Computed values

According to DFT-LDA, wurtzite-type Ga0.75Sc0.25N with boron substituted on 2.08% of the cation sites (zero stress, single Ga35Sc12BN48 SQS, monodomain state) (remark: not checked against measurements) has a stress-form piezoelectric constant (e33) of 1.61 C/m², a stress-form piezoelectric constant (e31) of -0.56 C/m², a stress-form piezoelectric constant (e15) of -0.28 C/m² and an effective thin-film piezoelectric coefficient e31,f of -1.32 C/m².
According to optB88-vdW//rev-vdW-DF2, the reaction CH3C(O)CHC(CH2)O* → CH3CCHC(CH2)O* + O* on Al/Co-terminated CoAl(110) (remark: not checked against measurements) has a reaction energy E_rxn, non-interacting separate adsorbates of -0.35 eV.